With r2SCAN on HSE06 geometries, we obtain for a Co substitutional on Al in AlN (charge +1, spin 5/2, about C3v symmetry, nucleus: Al with 4 N at 1.88 to 1.94 Å, 3.1 Å from the atom with the most spin, mean of 3 alike) (remark: the isotropic part lacks core polarization) an isotropic ²⁷Al hyperfine coupling a of 1.39 MHz and an axial ²⁷Al hyperfine coupling b (A∥ = a + 2b) of 0.92 MHz.